tetragonal (P4mm) BaTiO3(001) sandwiched between short-circuited Au(001) electrodes (16 cation planes thick, ending in TiO2 below and BaO above, fcc Au strained to fit the film, abrupt single-domain model, polarized toward the top interface) was studied in LDA on r2SCAN+rVV10 geometries (remark: the same calculation in HSE06 missed its lab check; sensitive to the k-mesh; a band edge is near the Fermi level in r2SCAN+rVV10, so carriers may spill into the film), where its electron barrier (interface that the polarization points away from) equals 0.06 eV, its electron barrier (interface that the polarization points toward) equals 0.19 eV, its hole barrier (interface that the polarization points away from) equals 1.72 eV and its hole barrier (interface that the polarization points toward) equals 1.60 eV. Within r2SCAN+rVV10//rev-vdW-DF2, AlH(EtCp) adsorbed on Al/Co-terminated CoAl(110) (remark: the same calculation in rev-vdW-DF2 missed its lab check; some starts fell apart, so it may be short-lived; the slab's lower magnetic state isn't used) is found to have a formation energy (against Al(s), CH4(g) and H2(g)) of 4.96 eV. Cu self-diffusion along the Σ19 (331)[1-10] symmetric tilt grain boundary in fcc Cu was studied in DFT-PBEsol (remark: the same calculation in r2SCAN missed its lab check), where its activation energy including any defect formation (along [1-10]) equals 1.18 eV, its activation energy including any defect formation (along [11-6]) equals 1.27 eV and its activation energy in the easiest direction minus the bulk's equals -0.89 eV. Within DFT-HSE06, Ru on Hf's site in monoclinic HfO2 (P21/c) (charge -3, spin 1/2, about C1 symmetry, nucleus: O with 3 Hf at 2.05 to 2.15 Å, 3.11 Å from the atom with the most spin) (remark: this charge is never the stable one) is found to have an isotropic ¹⁷O hyperfine coupling a of -9.76 MHz, an axial ¹⁷O hyperfine coupling b (A∥ = a + 2b) of -2.72 MHz, a quadrupole coupling eQVzz/h of ¹⁷O of -0.78 MHz, a field-gradient asymmetry η of 0.69, a net spin on the atom (in its Voronoi cell) of 0.022 electrons and a net s spin on the atom (in its PAW sphere) of 0.001 electrons. trisilylamine adsorbed on bare TiN(100) (associative (non-dissociative) adsorption at 0.86 nm⁻²) was studied in rev-vdW-DF2 (remark: at best metastable, as a reacted form is lower in r2SCAN+rVV10), where its shortest bond from adsorbate Si to surface N equals 1.77 Å. Interstitial C in AlSb (F-43m) was studied in DFT-HSE06 (remark: a lower state may be missing; this method missed its lab check), where its highest stable charge equals 1 e and its lowest stable charge equals -2 e. the gas-phase reaction MoF5 → MoF4 + F was studied in a collision-limit estimate on ωB97M(2)//PBE0-D3(BJ) with Lindemann falloff (remark: not checked against measurements), where its log10 of an upper bound on the rate constant in s⁻¹ (300 °C, in 100 Pa of N2) equals -18.9. Within r2SCAN+rVV10, the reaction Si-CH3 + HF → Si-F + CH4 of one molecule with one Si-CH3 bond in carbon-doped oxide (SiCOH) with two CH3 for every three Si (amorphous Si27C18O45H54 model) (one bond selected for low E_product, r = 1.84 Å, θ(Si–C–X) = 107°/112°/113°, nearest neighbors of attacked Si: 3 O and 1 C, of leaving C: 3 H and 1 Si) (remark: this method missed its lab check on reaction energies; the glass is a bond-switching model) is found to have a reaction energy (from the free gas and the empty glass, with the by-product removed to the gas, negative if favourable) of -1.73 eV. polar orthorhombic (Pca21) Hf0.5Zr0.5O2 with Gd on 18.8% of the cation sites and compensating vacancies on 4.69% of the O sites (stress-free, one quasi-random Hf13Zr13Gd6O61 cell) was studied in r2SCAN+rVV10 (remark: not checked against measurements; the polar phase is strongly distorted; a more distorted form of the stress-free polar phase is lower), where its lattice constant a equals 5.253 Å, its lattice constant b equals 5.141 Å and its lattice constant c equals 5.151 Å. the gas-phase dissociation 1,4-C6H4F2 → C6H4F (SMILES Fc1cc[c]cc1) + F (parent molecule: 1,4-difluorobenzene) was studied in ωB97M-V//ωB97X-D3(BJ) (remark: not checked against measurements), where its bond dissociation energy at 0 K equals 5.51 eV. Within DFT-r2SCAN, wurtzite GaN with Gd on 8.33% of the cation sites ((0001) film at +2% biaxial strain, one quasi-random Ga44Gd4N48 cell) (remark: not checked against measurements) is found to have an electromechanical coupling kt² of 4.7 %. Within PBE0-D3(BJ)//ωB97X-D3(BJ), gaseous MoO(OMe)⁻ (triplet, anion of: methoxooxomolybdenum) (remark: the singlet is spin-contaminated, so the true gap is probably about twice this) is found to have an electronic energy of the singlet relative to the triplet of 0.28 eV. A Hf atom (in C12H14Hf; bonded to 10 C, and to O of the surface) of the adsorbed product of the step O-Hf(MeCp)2(OMe)* + H → O-Hf(MeCp)2* + MeOH (earlier: Hf(MeCp)2Me(OMe) binds at O-H and loses Me as CH4) on hydroxylated α-cristobalite SiO2(101) (single silanols, 4.9 OH/nm²) (adsorbate coverage of 0.61 per nm²) was studied in PBEsol ΔSCF on r2SCAN+rVV10 geometries (remark: its lab check passed, but had no case like this; its calibration, in a metal, may not carry over; the product may have lower forms; about the mean of a spin-split line; less sure for a transition metal in a compound), where its core-level Hf 4f7/2 binding energy (from the vacuum level of the adsorbate-free surface, calibrated to one measured line) equals 20.64 eV. Within RPBE//rev-vdW-DF2, SiClI2(ads) on TiSi2(021) (C49 structure, Si termination, a < c < b) (remark: the same calculation in rev-vdW-DF2 missed its lab check; the surface itself rearranges; an adsorbate has partly split) is found to have a formation energy (against HCl(g), SiH4(g), HI(g) and H2(g)) of -1.72 eV. the decomposition of adsorbed cyclo[CH2CH2CHCHCH] to adsorbed cyclopentadiene and an adsorbed hydrogen atom on the Al/Rh-terminated (110) face of RhAl was studied in harmonic transition-state theory on rev-vdW-DF2 (remark: this method missed its lab check on barriers), where its log10 of the forward rate constant in s⁻¹ (200 °C) equals 7.0, its log10 of the forward rate constant in s⁻¹ (300 °C) equals 8.1, its log10 of the forward rate constant in s⁻¹ (400 °C) equals 8.9 and its log10 of the backward rate constant in s⁻¹ (300 °C, per site at unit coverages) equals 3.9. Within transition-state theory on rev-vdW-DF2//r2SCAN+rVV10, bis(cyclopentadienyl)ruthenium adsorbed on a full inhibitor layer of butylphosphonic acid (bound by BuPO3H2 → PC4H10O3* + ½ H2; 5.7 per nm²), less one molecule per cell, on bare Ru(0001) (1.57 nm² cell) (remark: not checked against measurements; the reference layer relaxed to a lower form; with estimated vibrations) is found to have a log10 of the rate constant of molecular desorption in s⁻¹ (150 °C) of 12.4. An In atom (bonded to 6 O; 2.98 Å from the defect) at interstitial H (charge +1; as a hydroxyl; nearest metals Ga at 2.4 Å, Ga at 2.5 Å, In at 2.5 Å, Ga at 2.8 Å and Ga at 2.9 Å) in amorphous oxide of In and Ga in the atomic ratio 1:5 was studied in HSE06 on r2SCAN geometries (remark: such values missed their lab check, which had only other elements; a learned potential made the glass), where its quadrupole coupling C_Q of ¹¹⁵In equals 293 MHz. Vacancy-mediated migration of Al in MoP (molybdenum phosphide) (P-6m2) (substitutional on the Mo site, paired with V_Mo) was studied in RPBE on r2SCAN geometries (remark: not checked against measurements; a structure wasn't relaxed in its final electronic state; a saddle isn't fully relaxed; activation energies built on it missed their lab check), where its migration barrier (within the (001) plane) equals 3.71 eV, its upper bound on the migration barrier (in all three dimensions) equals 5.22 eV and its top of the highest hop in which the guest moves (above the lowest guest-vacancy pair) equals 0.53 eV. Within scalar-relativistic r2SCAN, the isolated neutral Nb–Cs diatomic system (unrestricted formalism, lowest electronic state obtained) is found to have an expectation value of S² (1.4 Å apart) of 6.01, an expectation value of S² (1.5 Å apart) of 6.01, an expectation value of S² (1.6 Å apart) of 6.02, an expectation value of S² (1.8 Å apart) of 6.03, an expectation value of S² (2 Å apart) of 6.04 and an expectation value of S² (2.2 Å apart) of 12.01. the Ir2Si-terminated MnP-type IrSi(101) / 7.3 Cl atoms per nm² / Ir2Si-terminated MnP-type IrSi(101) junction (listed from the bottom up, close-packed rows parallel, the two leads twinned) was studied in PBEsol with spin–orbit coupling + Landauer transport (remark: the same calculation in r2SCAN missed its lab check on sharp joins of pure metals; an idealized interface; may not be converged), where its specific resistance equals 9.39 fΩ m², its mean electron reflection probability equals 70.1 % and its Landauer conductance per area equals 0.07460 ×10¹⁵ S/m². hexagonal wurtzite Al0.75Sc0.25N with a cation-site Zn fraction of 2.08% and an anion-site O fraction of 2.08% (cell and ions relaxed to zero stress, single Al35Sc12ZnN47O SQS cell) was studied in DFT (LDA), where its longitudinal sound speed along c at open circuit equals 9.03 km/s. Within ωB97M-V//ωB97X-D3(BJ), loss of neutral PF3 from W(PF3)2⁻ to form W(PF3)⁻ in the gas phase (remark: not checked against measurements; a ground state's spin is unsure) is found to have a dissociation energy at 0 K of 2.06 eV. Within scalar-relativistic r2SCAN, an isolated pair of neutral Ca and Kr atoms (lowest electronic state found, spin-unrestricted) is found to have a net number of unpaired spins (0.6 Å apart) of 0.00, a net number of unpaired spins (0.7 Å apart) of 0.00, a net number of unpaired spins (0.8 Å apart) of 0.00, a net number of unpaired spins (0.9 Å apart) of 0.00, a net number of unpaired spins (1 Å apart) of 4 and a net number of unpaired spins (1.1 Å apart) of 4. interstitial O segregated to the tetragonal WSi2(110)/TiN(111) interface with N termination of the TiN (1 solute per 0.71 nm², 4:9 surface unit cell match, twist angle 0.2°, TiN strain 1.2% and 0.4%) was studied in DFT-r2SCAN (remark: not checked against measurements; an idealized interface, with no sites tried inside the TiN), where its segregation energy from an interstitial site in bulk WSi2 (negative if bound) (most stable site) equals -4.23 eV.